Computed values

One impact of a neutral 4 eV Xe atom on clean Pt(111) (incidence angle 45° from the surface normal, impact parameters 0.92 and 1.05 Å to two top-layer Pt atoms, slab at 0 K, depth measured from the topmost host atom, positive inward) was studied in r2SCAN molecular dynamics (remark: one trajectory, not a mean), where its kinetic energy of the projectile (at 154.1 fs) equals 1.50 eV, its kinetic energy of the projectile (at 178.1 fs) equals 1.72 eV, its kinetic energy of the projectile (at 214.1 fs) equals 2.15 eV, its kinetic energy of the projectile (at 250.1 fs) equals 2.27 eV, its kinetic energy of the projectile (at 322.1 fs) equals 2.23 eV and its kinetic energy of the projectile (at 358.1 fs) equals 2.20 eV.

Within r2SCAN on HSE06 geometries, N at an interstitial site (N_i) in monoclinic zirconia (charge +2, spin 1/2, about C1 symmetry, nucleus: O with 1 N at 1.36 Å and 3 Zr at 2.26 to 2.44 Å, 1.36 Å from the atom with the most spin) (remark: in a test radical the isotropic part was over 25% off the all-electron value) is found to have an isotropic ¹⁷O hyperfine coupling a of -22.4 MHz and an axial ¹⁷O hyperfine coupling b (A∥ = a + 2b) of -22.6 MHz.

the reaction H2* → 2 H* on Rh(211) precovered with 15.0 H per nm² (1.07 nm² cell) was studied in r2SCAN+rVV10//rev-vdW-DF2 (remark: the same calculation in rev-vdW-DF2 missed its lab check on clean surfaces' barriers; getting through the layer probably has a higher barrier; the slab's lower magnetic state isn't used; the top lies below the separated reactants or products), where its reverse activation barrier from the separately adsorbed products equals 0.68 eV and its energy of the transition state relative to the gas-phase reactant equals -0.30 eV.

Within B2GP-PLYP-D3(BJ)//ωB97X-D3(BJ), the electron-induced cleavage of a free TiCl3(NCO) molecule into neutral TiCl3, the NCO⁺ fragment ion and 2 outgoing electrons (remark: not checked against measurements) is found to have a thermochemical threshold energy at 0 K of 16.02 eV.